When an unsupported 6-cation-layer Hf0.5Zr0.5O2 (001) slab cleaved from the tetragonal P42/nmc phase (2 H2O adsorbed on each side of the slab per 26 Å² cell, Hf and Zr on alternating planes, indexed to a 3.6 × 3.6 × 5.2 Å bulk cell) is calculated with PBEsol on r²SCAN+rVV10 geometries (remark: not checked against measurements), the energy of the crystal that it was cut from relative to the bulk monoclinic (P21/c) phase is 106.7 meV per cation.
We ran one-shot HSE06 on r²SCAN+rVV10 orbitals and geometries on a free-standing (011) film of 8 cation layers cut from polar orthorhombic (Pca21) HfO2 (polar axis c, with 5 H2O taken up on each face per 37 Å² cell) (remark: not checked against measurements) and found that its energy of the crystal that it was cut from relative to the bulk monoclinic (P21/c) phase is 71.9 meV per cation.
When an unsupported 6-cation-layer ZrO2 (110) slab cleaved from the tetragonal P42/nmc phase (indices referred to a 3.6 × 3.6 × 5.2 Å cell, 1 O adsorbed as peroxide per 26 Å² surface cell on each side) is calculated with r²SCAN on r²SCAN+rVV10 geometries (remark: not checked against measurements), the energy of the crystal that it was cut from relative to the bulk monoclinic (P21/c) phase is 79.8 meV per cation.